Simulation summary

SrPtAuSn2, film with its surfaces parallel to the (100) planes, ~9 Å thick, indexed on the ordered crystal's axes, outermost Sn replaced by In; mBEEF; work function φ: 3.95 eV
triclinic Re3P4 [P-1]; AM05; density of states within about 0.4 eV of the Fermi energy: 0.405 states/eV per atom